DFT results

Compound & Symmetry & Method & Shear modulus G [GPa] & Modulus of elasticity in tension [GPa] & lab value \\
\hline
copper cobalt manganese oxide Cu$_{8}$CoMn$_{7}$O$_{16}$ & P$\bar{1}$ & r2SCAN+U & 45 & 122 & - \\
K2NiF4-type ZrBa$_{2}$O$_{4}$ & - & r2SCAN+rVV10 & 60 & 156 & - \\
yttrium gallium silicide Y$_{3}$Ga$_{3}$Si & Imm2 & r2SCAN & 59 & 142 & - \\
Ni6InTe2 & I-4m2 & r2SCAN+rVV10 & 37 & 101 & - \\
HfSe & P-6m2 & r2SCAN & 83 & 206 & - \\
calcite-type MgCO$_{3}$ & - & r2SCAN+U & 72 & 179 & shear modulus 68 GPa (magnesite, single crystal, 298 K, isotropic average), Young's modulus 169.7 GPa (magnesite) \\
In$_{2}$C$_{3}$N$_{6}$ & R$\bar{3}$c & r2SCAN+rVV10 & 29 & 77 & - \\
Nb3Pd & Cmmm & r2SCAN & 60 & 163 & - \\
Al$_{8}$FeSi$_{7}$O$_{28}$ & P1 & r2SCAN & 79 & 198 & - \\
intermetallic TiCuGa$_{2}$ & P4/mmm & r2SCAN & 75 & 190 & - \\
RbB$_{3}$O$_{5}$ & P2$_{1}$2$_{1}$2$_{1}$ & r2SCAN & 19 & 45 & - \\
MgCa$_{2}$BaSi$_{2}$O$_{8}$ & P$\bar{3}$ & r2SCAN & 66 & 166 & - \\
strontium vanadium oxide Sr$_{16}$V$_{12}$O$_{39}$ & P$\bar{1}$ & r2SCAN+U & 86 & 215 & - \\
intermetallic HfCo$_{2}$Al$_{5}$ & I4/mmm & r2SCAN & 101 & 242 & - \\
CsCl-type InY & - & r2SCAN & 23 & 62 & - \\
intermetallic Zr$_{3}$Ti$_{2}$Ga$_{3}$ & P6$_{3}$/mcm & r2SCAN & 76 & 189 & - \\
potassium calcium iron phosphide KCaFe$_{4}$P$_{4}$ & P4/mmm & PBEsol & 57 & 138 & - \\
Er5GeS4 & I4/m & r2SCAN & 60 & 149 & - \\
magnesium cadmium zinc selenide Mg$_{2}$CdZn$_{2}$Se$_{5}$ & Imm2 & r2SCAN & 21 & 56 & - \\
magnesium hafnium nitride MgHf$_{2}$N$_{3}$ & P$\bar{3}$m1 & r2SCAN & 158 & 382 & - \\
TaTi$_{9}$Ca$_{9}$NaSi$_{10}$O$_{50}$ & P1 & r2SCAN+U & 74 & 187 & - \\
Ga$_{3}$IrN$_{20}$O$_{56}$ & P1 & r2SCAN & 6 & 14 & - \\
ZnNi$_{8}$Co$_{3}$P$_{8}$O$_{32}$ & P1 & r2SCAN+U & 56 & 143 & - \\
strontium nickel fluoride SrNiF$_{4}$ & Cmc2$_{1}$ & r2SCAN & 30 & 80 & - \\